tetragonal Bi$_2$O$_2$Se in I4/mmm, Co at the Bi position, 1-in-10 replacement | GGA-PBEsol | calculated HOMO-LUMO gap 0.199 eV
Fe3Ga, (10-10) film, about 13 Å thick | HSE | density of states N(E) averaged over approximately E$_F$ ± 0.2 eV 0.305 states/eV per atom | spin polarisation in the vicinity of the Fermi level -21.56 % | maximum local spin moment 3.046 μB
monoclinic Co$_3$NiSe$_2$S$_6$ in C2/m | PBEsol+DMFT | largest paramagnetic-state d-shell local moment at long times 0.122 μB | maximum instantaneous local moment of a d shell 1.362 μB | effective mass enhancement 1.138
tetragonal ordered Zr$_{0.5}$Ti$_{0.5}$O$_2$ in I4$_1$md, neutral Zr vacancy, cell size N$_{atoms}$ = 36 | MS2 | net μ$_{spin}$ per cell 3.988 μB | maximum local spin moment 0.849 μB